Simulation summary

reaction Mo(C6H6)2* → Mo(cyclo[CCHCHCHCHCH])(C6H6)* + H* on Mo(110) precovered with 1.1 C6H6 per nm², 1.75 nm² cell | optB88-vdW//rev-vdW-DF2 (remark: the same calculation in rev-vdW-DF2 missed its lab check on clean surfaces' barriers; any barrier to entering the layer is left out) | transition-state energy relative to the gas-phase reactant -0.81 eV
Si<sub>2</sub>H<sub>6</sub>* decomposition to SiH<sub>3</sub>SiH<sub>2</sub>* and H* on the (111) face of rhodium carrying 1.9 acetylacetonate groups per square nanometer, 1.57 nm² cell, acac: acetylacetonate | optB88-vdW//rev-vdW-DF2 (remark: the same calculation in rev-vdW-DF2 missed its lab check on clean surfaces' barriers; any barrier to entering the layer is left out; the saddle is mainly another motion than the bond's breaking) | transition-state energy relative to the gas-phase reactant 0.05 eV
reaction Ru(PhEt)(chd)* → Ru(cyclo[C(CHCH3)CHCHCHCHCH])(chd)* + H* on Ru(0001) precovered with 10.1 H per nm², 1.59 nm² cell, PhEt: ethylbenzene, chd: 1,3-cyclohexadiene | rev-vdW-DF2 (remark: this method missed its lab check on clean surfaces' barriers; the search may have missed a lower arrangement of the layer; any barrier to entering the layer is left out) | transition-state energy relative to the gas-phase reactant -1.25 eV